Computed values

With r2SCAN, we obtain for Ga-site As in the core of the 90° Ga-core Shockley partial in cubic gallium arsenide (space group F-43m) (Burgers vector 1/6⟨112⟩, line along ⟨110⟩, glide plane (111), core structure: glide set, with the double-period reconstruction, one defect per 16.0 Å of line) (remark: not checked against measurements; includes the potential of a charged line, which depends on the cell) an ε(+2/+1) − E_VBM,bulk at the core of 0.59 eV.